DFT results

According to PBEsol ΔSCF on r²SCAN+rVV10 geometries, a surface Y atom (bonded to 4 O and 2 F, and to Cl of the adsorbate; 0.9 Å below the adsorbate-free surface's top heavy atom) beside reacted SiMe3Cl (split into C3H9Si (on O) and Cl (on Y)) on fluorinated bixbyite Y2O3(111), with 3.1 bridging F per nm² (coverage 0.52 per nm²) (remark: its lab check passed, but had no case like this; other products may be lower; less sure for a transition metal in a compound) has an E_B(Y 3d5/2) − E_B(substrate Y 3d5/2) of 0.67 eV.